Crystal & Space group & Case & Functional & Remark & Result \\
\hline
the reaction Ir(EtCp)(chd)* + O* → Ir(cyclo[C(CHCH3)CHCHCHCH])(chd)* + OH* on Ir(111) precovered with 5.0 O per nm² & - & 1.61 nm² cell, chd: 1,3-cyclohexadiene & r2SCAN+rVV10//rev-vdW-DF2 & the same calculation in rev-vdW-DF2 missed its lab check on clean surfaces' barriers; an adsorbed state may be short-lived & activation barrier with respect to the separately adsorbed reactants 1.28 eV \\
single Zr adatom at an A step (with a square microfacet) of Ru(0001) & - & - & GGA-PBEsol & the same calculation in r2SCAN+rVV10 missed its lab check on metal adatoms & adatom adsorption energy at the lower step edge, referenced to the isolated atom (negative if bound) -8.738 eV \\
a-In–Ga–Zn–O with cation ratio In:Ga:Zn = 5:1:3 & - & In atom (with a share of the trapped electrons; neighbours O at 2.09, 2.09, 2.29 and 2.30 Å; nearest metal In at 2.84 Å; 2.01 Å from the defect) at an O vacancy holding one H (charge -1; as H on metal; the missing O was bonded to 2 In and 2 Zn; nearest metals In at 1.6 Å, In at 2.0 Å, Zn at 2.1 Å, Zn at 3.2 Å and Zn at 3.5 Å) & r²SCAN & not checked against measurements; a learned potential made the glass; metals trap two of the electrons, and in HSE06 such forms are almost never as stable as charge +1; without the cell's charged background, about 0.2 eV higher per unit of positive charge; with the core hole its sign may differ & initial-state In 1s core-level binding energy shift relative to the In average in the defect-free film 0.01 eV; In 1s binding energy shift in the initial-state approximation, relative to the same atom without the defect 0.34 eV \\
reconstructed OH-terminated amorphous InGaZnO$_{4}$ surface with 0.9 HF/nm² added & - & recoil ejection of F from the surface, outward normal impulse on the fluorine atom, bound to 1 surface gallium atom and recessed 0.22 Å from the highest atom, recoil energy 5.699 eV, one trajectory in a 1.16 nm² cell at 0 K & r2SCAN molecular dynamics & the fragment may still share charge with the slab where its flight was stopped; a learned potential made the glass & displacement of F along the outward surface normal after 7.27 fs 0.54 angstrom; displacement of F along the outward surface normal after 15.44 fs 1.07 angstrom; displacement of F along the outward surface normal after 24.42 fs 1.57 angstrom; displacement of F along the outward surface normal after 33.42 fs 2.02 angstrom; displacement of F along the outward surface normal after 45.42 fs 2.54 angstrom; displacement of F along the outward surface normal after 57.42 fs 3.03 angstrom \\
EtSH adsorbed on AlN(10-10), with one F on each top Al and one H on each top N & - & coverage 1.08 per nm², intact & rev-vdW-DF2//r2SCAN+rVV10 & not checked against measurements & electronic adsorption energy ΔE$_{ads}$, exothermic negative -0.57 eV \\
β-Ga$_{2}$O$_{3}$ & C2/m & complex of Sn substituting for Ga and interstitial O, charge 0, spin 1/2, on the Ga site with 6 O at a mean 2.00 Å, about C1 symmetry, nucleus: Ga with 5 O at 1.86 to 2.01 Å, 2.01 Å from the atom with the most spin & DD-PBE0 on HSE06 geometries & this charge is never the stable one; the isotropic part lacks core polarization & isotropic hf interaction constant a of ⁶⁹Ga -82.8 MHz; axial hyperfine coupling constant b of ⁶⁹Ga (with A∥ = a + 2b) -1.86 MHz \\
F⁻-mediated scission of the Si-Si σ bond in SiF$_{3}$-SiF$_{3}$ in water (cluster model of silicon) & - & associative pathway, 3 additional explicit waters, etchant concentration 1 mol/L & ωB97M-V/SMD//B3LYP-D4 & this method missed its lab check & ΔE‡_elec(gas) contribution to ΔG‡ (25 °C) 21.1 kJ/mol; continuum solvation contribution to ΔG‡ at 25 °C 22.5 kJ/mol; ΔZPVE term in ΔG‡ (25 °C) -1.6 kJ/mol; thermal enthalpy contribution to ΔG‡ at 25 °C -2.0 kJ/mol; −TΔS‡ at 25 °C 2.9 kJ/mol \\
H interstitial near where HfO$_{2}$ meets the (110) face of GaAs & - & 0.2 Å into the GaAs from interface 2, the lower (110) face of GaAs against HfO2, bonded to 1 O at charge +1, bonded to 2 Hf at charge -1 & TASK & one site in one model; one charge is only metastable; its depth differs with its charge; the same calculation in HSE06 missed its lab check & (0/-1) charge transition level above the VBM of GaAs -0.34 eV \\
AlSb & F$\bar{4}$3m & Au_Al substitutional defect at a 30° Shockley partial with Sb core, Burgers vector 1/6⟨112⟩, line along ⟨110⟩, glide plane (111), core structure: glide set, with its core atoms paired along the line, one defect per 17.5 Å of line & r²SCAN & not checked against measurements & +1/0 charge-state transition energy in the bulk crystal, away from the dislocation, referenced to the bulk valence band edge 0.03 eV; 0/-1 charge-state transition energy in the bulk crystal, away from the dislocation, referenced to the bulk valence band edge 0.32 eV; -1/-2 charge-state transition energy in the bulk crystal, away from the dislocation, referenced to the bulk valence band edge 0.65 eV \\
amorphous gallium-zinc oxide (2:1 Ga:Zn) & - & O atom (bonded to 3 Ga and 1 Zn at 1.90 to 2.24 Å), quenched sample no. 3, free of defects & HSE06 on r2SCAN geometries & such values missed their lab check; a learned potential made the glass & ¹⁷O QCC (C_Q) 3.82 MHz \\
a-In–Ga–Zn–O with cation ratio In:Ga:Zn = 2:1:2 & - & O atom (bonded to 1 In and 3 Zn at 1.93 to 2.21 Å), quenched sample no. 5, free of defects & r²SCAN & such values missed their lab check; a learned potential made the glass & ¹⁷O QCC (C_Q) 1.70 MHz; quadrupolar asymmetry parameter η$_{Q}$ 0.76 \\
InAs (F-43m) with N on 3.12% of the As sites (5.6×10²⁰ cm⁻³) & - & periodic array of neutral dopants, at the undoped r2SCAN+rVV10 lattice, no spin-orbit coupling & LAK on r2SCAN geometries & not checked against measurements & doping-induced valence band edge shift (aligned at the host cores) -0.024 eV; fraction of spectral weight preserved at the valence band edge 96 %; N share of the VB edge 1.3 %; doping-induced conduction band edge shift (aligned at the host cores) -0.350 eV; Bloch character retained by the conduction band edge 80 %; projection of the CBM state onto N 3.2 % \\
bare Al(111) & - & O atom (in CO; bonded to C; O-C 1.14 Å) of the adsorbed product of the step Co(C5H5)(CO)* → Co(C5H5)* + CO* (earlier: CoCp(CO)2 dissociates at its bond to CO), coverage 0.91 per nm² & r2SCAN on r2SCAN+rVV10 geometries & the product may have lower forms & net Bader charge of the oxygen atom in the ground state -1.11 e; net Bader charge of the core-ionized oxygen atom, core-hole charge included -0.73 e; number of electrons gained by the adsorbate on core-hole formation from Bader analysis, which overestimates the charge transfer 1.13 \\
ordered Hf$_{0.5}$Zr$_{0.5}$O$_{2}$ & Pc & complex of N substituting for O and Sc substituting for Hf, polar orthorhombic phase, Hf and Zr in alternate (001) planes, charge +1, at a 3-fold site of O, C1 symmetry, local vibrational mode: the only one, mainly a stretch of O-N & r²SCAN & its lab check passed, but had no case like this & ν$_{harm}$(¹⁵N) − ν$_{harm}$(¹⁴N) for isotopic substitution of the defect N -17.1 1/cm; Δω$_{harm}$ (¹⁶O → ¹⁸O at an O site 1.40 Å from the defect N) -24.4 1/cm \\
amorphous indium-gallium oxide (1:2 In:Ga) & - & H atom (neighbours Ga at 1.56 Å (which has 3 O), Ga at 2.06 Å (4 O); nearest O at 2.38 and 2.54 Å) at an O vacancy with one H 3.7 Å away (charge 0; as H on metal; the missing O was bonded to 3 Ga; the metals nearest to the vacant site are Ga at 1.8 Å, Ga at 1.9 Å, In at 2.7 Å, Ga at 2.9 Å and Ga at 3.8 Å) & r²SCAN & a learned potential made the glass; this form is never the stable one in HSE06 & s-orbital spin population in the atom's PAW sphere 0.003 electrons \\
one Zr atom on free-standing pristine monolayer 1T-PtS2 & - & - & rev-vdW-DF2 on r2SCAN+rVV10 geometries & the same calculation in r2SCAN+rVV10 missed its lab check; may not be converged & transition-state energy relative to the isolated atom, for passage through the sheet -5.30 eV \\